First-principles data

When the aqueous conversion of [Fe(C4H4O5)(H2O)4]⁺ (octahedral, sextet, ligand bound by 1 alcohol O and 1 carboxyl O, protonated at carboxyl O) to [Fe(C4H5O5)(OH)(H2O)3]⁺ (octahedral, sextet, ligand bound by 1 alcohol OH and 1 carboxyl O, protonated at carboxyl O and coordinated alcohol O) (balanced by liquid water; ligand, in any protonation state: L-malate) is calculated with PBE0-D3(BJ)/SMD//B3LYP-D4 with no outer waters (remark: not checked against measurements), the ΔG°(25 °C) is 16.8 kJ/mol.
When B on Hf's site in monoclinic HfO2 [P21/c] (charge 0, spin 1/2, about C1 symmetry, nucleus: Hf with 7 O at 2.03 to 2.23 Å, 2.23 Å from the atom with the most spin) is calculated with hybrid DFT (HSE06) (remark: the isotropic part lacks core polarization), the ¹⁷⁷Hf isotropic hyperfine parameter a_iso is -10.8 MHz and the dipolar ¹⁷⁷Hf hyperfine coupling constant T (A∥ = a_iso + 2T) is -0.71 MHz.